Computed values

crystal & space group & system & method & remark & result \\
\hline
AgKCl$_{3}$ & C2/c & - & vdW-DF-C09 & doubtful: it relaxed to a cell whose proportions differ from the given one's by over 8% & energy relative to the R-3c structure 49.23 meV/atom \\
AlNi$_{12}$P$_{3}$ & P4/mmm & -0.8% biaxial strain in the (100) plane & HSE06 hybrid DFT & - & calculated band gap 0.00 eV \\